Calculated properties

Within GGA-PBEsol, Pb2FeTaO6 [No. 225] (at p = 4 GPa) is found to have a net moment of 0.49 μB per atom. AlB2-type YB2 [No. 191] (+2% (0001) biaxial strain, out-of-plane dimension fixed) was studied in GGA-PBEsol, where its calculated band gap equals 0.00 eV. In the lab, unstrained YB2 (P6/mmm) shows a band gap of 0 eV (metallic, no gap).